Simulation summary

When Sn2ZrTiS8 in No. 12 is calculated with WC (remark: doubtful: it includes the strain energy of another functional's geometry), the E_mix (ref. TiSn3S8 and TiZr3S8, both R-3m) is 31.30 meV per atom.